Crystal & Method & Remark & Result \\
\hline
Σ13 CSL boundary in fcc Ag (symmetric tilt, (320) plane, [001] axis) & r²SCAN & - & smallest distance between two Ag atoms 2.62 Å \\
CHNH(ads) → HCN(ads) + H(ads) on the Rh(111) surface & harmonic transition-state theory on optB88-vdW//rev-vdW-DF2 & the same calculation in rev-vdW-DF2 missed its lab check on barriers & log10 of the forward rate coefficient in s⁻¹ at 200 °C 2.6; log10 of the forward rate coefficient in s⁻¹ at 300 °C 4.5; log10 of the forward rate coefficient in s⁻¹ at 400 °C 5.9; log₁₀(k_−1/s⁻¹), reverse step, per site with θ = 1 for each reacting adsorbate, T = 300 °C 4.8 \\